AgAlO2 (space group Pna21), N on O's site, site 4a at 0.12 0.17 0.44 / r²SCAN with HSE06 band edges / (+/0) level relative to the valence band maximum: 0.80 eV / (+/0) level's depth below the conduction band minimum: 1.59 eV / (0/-) level relative to the valence band maximum: 2.01 eV / (0/-) level's depth below the conduction band minimum: 0.38 eV